{"compound": "a 6-atom Al cluster on hydroxylated monoclinic HfO2(-111), with 2.3 terminal OH and 2.3 bridging OH per nm²", "system": "lowest flat-lying form", "method": "r²SCAN+rVV10", "remark": "the flat form isn't level", "shortest intracluster Al–Al distance [Å]": 2.50, "shortest distance to a surface O atom [Å]": 1.83, "Hirshfeld-partitioned net spin moment on the supported cluster [μB]": 0.0, "adhesion energy relative to the free cluster frozen in its supported geometry (positive = bound) [eV]": 5.23}